DFT results

## cubic Fe₄RhPt in F4̄3m, V(Rh)⁰ center, 24-atom cell
HSE06 results
density of states within about 0.4 eV of the Fermi energy: 0.438 states/eV per atom
degree of spin polarisation around EF: -51.48 %
total spin magnetic moment of the cell: 50.66 μ_B
largest single-site spin moment (m_max): 3.141 μ_B

## Zr2ZnAl in I4/mmm, Ga substituting for Al, 1 in 8
r2SCAN+rVV10 results
density of states within about 0.4 eV of the Fermi energy: 0.681 states/eV per atom